B2 Fe1 Ru5 Zr2 (P4/mbm, No. 127) was studied in GGA-PBE, where its magnetic moment per atom equals 0.00 μB/atom.

Within GGA-PBE, MnPS3 (C2/m) (remark: not the ground state) is found to have a magnetic moment per atom of 0.99 μB/atom.

spinel MgCr2O4 was studied in r²SCAN (remark: not the ground state), where its magnetic moment per atom equals 0.86 μB/atom.

Within GGA-PBE, Ag2 Co1 Cu1 (Pmm2, No. 25) is found to have a magnetic moment per atom of 0.40 μB/atom.

Within r²SCAN, Ag1 Fe1 Mn1 O4 (Pnma, No. 62) is found to have a magnetic moment per atom of 1.14 μB/atom.

Within GGA-PBEsol, Fe2PtPd (Pmmm) is found to have a magnetic moment per atom of 1.62 μB/atom.

O6 Pb2 Ru1 Ti1 (I4/m, No. 87) (ε = +1.6% along [001], all other strain components zero) was studied in HSE, where its magnetic moment per atom equals 0.20 μB/atom.

Hf1 Se6 Sn1 V1 (P3m1, No. 156) (same cell size and shape as VSnPtSe6) was studied in GGA-PBE, where its magnetic moment per atom equals 0.13 μB/atom.

Co1 Fe2 Ni1 (Cmmm, No. 65) was studied in GGA-PBE, where its magnetic moment per atom equals 1.84 μB/atom.

Within PBE+U, MgEu4Rh (F-43m) is found to have a magnetic moment per atom of 4.84 μB/atom.

Within GGA-PBEsol, Fe5 Ni2 Pt3 (P4/mmm, No. 123) (under uniaxial strain of -0.75% in the [100] direction) is found to have a magnetic moment per atom of 1.59 μB/atom.

Within r²SCAN, O12 V7 Zn1 (P-1, No. 2) is found to have a magnetic moment per atom of 0.15 μB/atom.